DFT results

Compound & Space group & System & Functional & Electron affinity [eV] \\
\hline
Ni$_{2}$TiO$_{4}$ & Fd$\bar{3}$m & (100) facet, top layer half a plane of Ni$_{2}$O$_{4}$, then Ti, from the bulk band edges & hybrid DFT (HSE06) & 3.74 \\